## the 180° domain wall on (010) in polar orthorhombic (Pca21) ZrO2, with the tetragonal pattern reversed and the polar layers in register, which is locally Pbca, at +1% biaxial strain across the polar axis
HSE06 on r2SCAN+rVV10 geometries results
remark: not checked against measurements
γDW: 24.9 mJ/m²
DW motion barrier, whole wall one step, O crossing the cation plane: 240.2 mJ/m²

## Si-I, Cl on a lattice site
G0W0 from r2SCAN + r2SCAN relaxation energies results
remark: not converged with the cell's size; not checked against measurements
donor level (+1/0) above Ev: 0.91 eV

## amorphous In-Zn oxide (In:Zn = 1:2), Zn atom (bonded to 4 O; 3.41 Å from the defect) at an O vacancy holding two H (charge 0; as two H on metals; the missing O was bonded to 2 In and 2 Zn; nearest metals Zn at 1.9 Å, In at 2.1 Å, In at 2.2 Å, Zn at 3.0 Å and Zn at 3.3 Å)
r²SCAN results
remark: not checked against measurements; a learned potential made the glass; with the core hole its sign may differ
initial-state Zn 1s core-level shift (CLS) from the mean Zn binding energy in the defect-free film: 0.19 eV
initial-state Zn 1s core-level shift (CLS) from the same atom's binding energy in the pristine structure: 0.04 eV

## substitutional Cl at the O site in a-InGaZnO with In:Ga:Zn = 4:2:3, O site with O–In bonds of 2.10, 2.11 and 2.18 Å before defect formation, εF at the CBM, μ = ½E(Cl2) and ½E(O2)
HSE06 (relaxed in HSE06) results
remark: a learned potential made the glass; not checked against measurements; one site in one model; may include the glass's own relaxation; includes a lasting rearrangement of the glass
energy of formation for charge state -1: 3.51 eV

## the gas-phase ion-pair formation e⁻ + SiCl(NH2) → Si(NH2)⁺ + Cl⁻ + e⁻
PBE0-D3(BJ)//ωB97X-D3(BJ) results
remark: not checked against measurements
thermodynamic threshold (T = 0 K): 7.90 eV

## the gas-phase reaction ZnHCl → ZnH + Cl
a collision-limit estimate on ωB97M-V//PBE0-D3(BJ) results
remark: not checked against measurements
upper-limit estimate of log10(k∞ / s⁻¹) at T = 200 °C: -33.9
upper-limit estimate of log10(k∞ / s⁻¹) at T = 300 °C: -25.2
upper-limit estimate of log10(k∞ / s⁻¹) at T = 400 °C: -19.0

## acetone adsorbed on bare NiSi(010), in the setting Pnma, whose b is the shortest axis, molecularly adsorbed at 0.89 per nm²
rev-vdW-DF2 results
remark: not checked against measurements; the thin slab distorts; the surface is metastable, as it has a lower form
electronic adsorption energy ΔE_ads, exothermic negative: -2.09 eV

## amorphous Si4O5N2, one CH4 molecule
transition-state theory on rev-vdW-DF2 on r2SCAN+rVV10 geometries results
remark: not checked against measurements; a learned potential made the glass; uncertain by an order of magnitude or more; a real film may be far more permeable
5-cell median of log₁₀ permeability at 25 °C in the dilute limit, with permeability in mol·m/(m²·s·Pa): -65.1
5-cell median of log₁₀ permeability at 200 °C in the dilute limit, with permeability in mol·m/(m²·s·Pa): -46.7
5-cell median of log₁₀ permeability at 400 °C in the dilute limit, with permeability in mol·m/(m²·s·Pa): -37.3
5-cell median of log₁₀ permeability at 900 °C in the dilute limit, with permeability in mol·m/(m²·s·Pa): -27.7

## an extra O atom in amorphous TaC, mean over cells, without zero-point energy
RPBE on rescaled r2SCAN geometries results
remark: not checked against measurements; the glass itself settled at a site, which makes this unsure; a most stable site has a host atom moved to another place, and a lower one may have been missed; for H in metallic glasses such barriers are mostly above the measured ones; a learned potential made the glass
activation energy of the diffusion coefficient: 3.16 eV

## Si0.5Ge0.5(100) (2×1) reconstruction with one Cl on each atom of the dimers, etch step (*Si)2GeCl2 → the surface without it + GeCl2(g) (GeCl2 leaving; once the site has reacted with 1 Cl2), starting geometry around one Ge atom: Ge-Cl bonds of 2.14 and 2.24 Å, Ge-Si bonds of 2.37 and 2.46 Å, in a cell of 1.22 nm²
transition-state theory on rev-vdW-DF2//r2SCAN+rVV10 results
remark: r2SCAN+rVV10 missed its lab check on barriers; a lower path may exist; includes the strain of a crowded layer; one random arrangement of the alloy
log10 of the rate constant for crossing the barrier (in s⁻¹) at 25 °C: -6.8
log10 of the rate constant for crossing the barrier (in s⁻¹) at 250 °C: 1.9
log10 of the rate constant for crossing the barrier (in s⁻¹) at 600 °C: 6.5

## bare Mo(110), inhibitor layer of butyl(dimethylamino)dimethylsilane (bound by SiMe2(nBu)(NMe2) → SiC8H20N* + ½ H2), 1.54 nm² cell
r2SCAN+rVV10 results
remark: this method missed its lab check on layers' densities and losses
coverage-dependent reaction energy per added molecule (0 to 0.7 molecules per nm²): -1.95 eV
coverage-dependent reaction energy per added molecule (0.7 to 1.3 molecules per nm²): -1.72 eV
coverage-dependent reaction energy per added molecule (1.3 to 2 molecules per nm²): -0.84 eV

## amorphous In-Ga-Zn-O (In:Ga:Zn = 2:1:1), O atom (bonded to 2 In and 1 Zn; to 2 In, 1 Ga and 1 Zn without the defect; 2.85 Å from the defect) at an O vacancy (charge +2; the missing O was bonded to 4 In; nearest metals In at 2.1 Å, In at 2.5 Å, In at 2.6 Å, In at 2.7 Å and Zn at 3.6 Å)
LAK on r2SCAN geometries results
remark: such values missed their lab check; a learned potential made the glass
¹⁷O quadrupolar coupling constant C_Q: 2.90 MHz